DFT results

Compound & Case & Method & Mean N–C distance (defect N to 3 C neighbours) [Å] & Mean S–C distance (defect S to 3 C neighbours) [Å] \\
\hline
diamond (carbon) & N substitutional neighboring a S substitutional (N$_{\mathrm{C}}$–S$_{\mathrm{C}}$), charge +1, C3v symmetry & HSE06 at r2SCAN's lattice & 1.443 & 1.677 \\